Al3Sc (Pm-3m, cubic), L1_2 structure, at 4 GPa hydrostatic pressure, uniaxial tension along [111], other stresses relaxed, stress and strain measured from the pressurized state by r2SCAN → transverse strain (perpendicular to the load and to [1-10], at 15% tensile strain) -1.5 %
V (Im-3m), in tension along [100], other stresses relaxed by r2SCAN (remark: past the first instability in r2SCAN) → transverse strain (perpendicular to the load and to [010], at 20% tensile strain) -6.1 %
PtAl2 (Fm-3m), fluorite-type structure, in tension along [211], other stresses relaxed by r2SCAN (remark: past the first instability in r2SCAN) → transverse strain (along [01-1], at 7.5% tensile strain) -5.3 %, transverse strain (along [01-1], at 8.1% tensile strain) -6.2 %, transverse strain (along [01-1], at 8.8% tensile strain) -7.7 %, transverse strain (along [01-1], at 10% tensile strain) -14.2 %
Ag (Fm-3m, cubic), [100] tensile deformation with full transverse and shear relaxation by r2SCAN (remark: past the first instability in r2SCAN) → transverse strain (perpendicular to the load and to [010], at 42.5% tensile strain) -7.0 %
RuSi (Pm-3m, cubic), relaxed [111] tensile loading at a fixed hydrostatic pressure of 8 GPa, with the pressurized crystal as the stress and strain reference by r2SCAN (remark: past the first instability in r2SCAN) → transverse strain (along [1-10], at 10% tensile strain) -2.9 %, transverse strain (along [1-10], at 12.5% tensile strain) -3.5 %, transverse strain (along [1-10], at 15% tensile strain) -4.0 %, transverse strain (along [1-10], at 17.5% tensile strain) -4.6 %, transverse strain (along [1-10], at 20% tensile strain) -5.2 %, transverse strain (along [1-10], at 22.5% tensile strain) -5.8 %
CdS (F-43m, cubic), [100] tensile deformation with full transverse and shear relaxation by r2SCAN → transverse strain (along [010], at 1% tensile strain) -0.4 %, transverse strain (along [010], at 2.5% tensile strain) -1.1 %, transverse strain (along [010], at 5% tensile strain) -2.1 %, transverse strain (along [010], at 7.5% tensile strain) -3.1 %, transverse strain (along [010], at 10% tensile strain) -4.1 %, transverse strain (along [010], at 12.5% tensile strain) -5.0 %
W (Im-3m, cubic), ordered alloy with S substituting for 1 of 16 W atoms, neutral W15S supercell, space group P4mm, uniaxial tension along [100], all other stress components relaxed by r2SCAN (remark: the cell distorts with no load, and only one orientation of that was followed) → transverse strain (perpendicular to the load and to [010], at 11.2% tensile strain) -3.0 %, transverse strain (perpendicular to the load and to [010], at 12.5% tensile strain) -3.4 %, transverse strain (perpendicular to the load and to [010], at 15% tensile strain) -4.2 %, transverse strain (perpendicular to the load and to [010], at 17.5% tensile strain) -4.9 %, transverse strain (perpendicular to the load and to [010], at 20% tensile strain) -5.7 %
Mo (Im-3m), ordered alloy with Be on 1 of 16 Mo sites, neutral Mo15Be cell of symmetry Pm-3m, in tension along [100], other stresses relaxed by r2SCAN → transverse strain (along [010], at 13.8% tensile strain) -4.0 %, transverse strain (along [010], at 15% tensile strain) -4.6 %